DFT results

Compound & System & Theory & Remark & Result \\
\hline
interstitial O near the interface of SiO2 on Si3N4 & 5.8 Å into the amorphous SiO2 from interface 1, bonded to 1 O + 1 Si at charge 0, bonded to 2 Si at charge -2 & TASK & one site in one model; a metastable level in HSE06; its depth differs with its charge; the same calculation in HSE06 missed its lab check & 0/-1 CTL referenced to the VBM of amorphous Si3N4 0.29 eV \\
interstitial-type H defect near the boundary of non-crystalline Al2O3 on non-crystalline Si3N4 & 1.1 Å into the amorphous Si3N4 from interface 2, bonded to 1 O at charge +1, bonded to 1 Al + 1 Si at charge -1 & HISS & one site in one model; its depth differs with its charge; the same calculation in HSE06 missed its lab check & +1/-1 CTL referenced to the VBM of amorphous Si3N4 2.27 eV \\